Q: What does r2SCAN+rVV10 give for the cesium cadmium palladium chloride Cs$_2$CdPdCl$_6$ [I4/mmm, tetragonal]?
A: The VB1–VB2 splitting is 0.66 eV.

Task: estimate the r2SCAN+rVV10 result for cubic potassium hexabromopalladate(IV).
Answer: VB1–VB2 splitting 0.00 eV

Q: What does r2SCAN+rVV10 give for Na2HgIn2Br6 [C2/m]?
A: The VB1–VB2 splitting is 0.62 eV.

Q: What does r2SCAN meta-GGA give for FrPtIO$_6$ [P312, trigonal]?
A: The VB1–VB2 splitting is 0.11 eV.

Q: What does r2SCAN meta-GGA give for PtIn6Ga2O8 [Fm-3m]?
A: The VB1–VB2 splitting is 0.00 eV.

Q: What does r2SCAN+rVV10 give for C$_{15}$H$_{10}$N$_4$ [P$\bar{1}$, triclinic]?
A: The VB1–VB2 splitting is 0.19 eV.

Task: estimate the r2SCAN meta-GGA result for RbClF2 [P63/mmc].
Answer: VB1–VB2 splitting 0.00 eV

Q: What does r2SCAN meta-GGA give for Bi$_2$SF$_4$ [P4$_2$/mnm, tetragonal]?
A: The VB1–VB2 splitting is 0.00 eV.

Q: What does r2SCAN meta-GGA give for the rubidium mercury zinc fluoride Rb$_3$Hg$_2$ZnF$_9$ [P$\bar{3}$m1, trigonal]?
A: The VB1–VB2 splitting is 0.00 eV.

Task: estimate the r2SCAN+rVV10 result for CH$_2$ClHgN$_5$ [P2$_1$/c, monoclinic].
Answer: VB1–VB2 splitting 0.00 eV

Task: estimate the r2SCAN+rVV10 result for Pb$_2$Br$_3$F [C2/m, monoclinic].
Answer: VB1–VB2 splitting 0.12 eV

Q: What does r2SCAN+rVV10 give for C$_{16}$H$_{20}$BrN [P2$_1$, monoclinic]?
A: The VB1–VB2 splitting is 0.00 eV.

Task: estimate the r2SCAN meta-GGA result for the thallium silver sulfide TlAgS [Pnma, orthorhombic].
Answer: VB1–VB2 splitting 0.06 eV

Q: What does r2SCAN meta-GGA give for TeSO4 [Cc]?
A: The VB1–VB2 splitting is 0.46 eV.

Q: What does r2SCAN meta-GGA give for Tb(IO$_3$)$_3$ [P2$_1$/c, monoclinic]?
A: The VB1–VB2 splitting is 0.00 eV.

Task: estimate the r2SCAN+rVV10 result for Ge$_2$S$_3$Br$_2$ [P$\bar{1}$, triclinic].
Answer: VB1–VB2 splitting 0.00 eV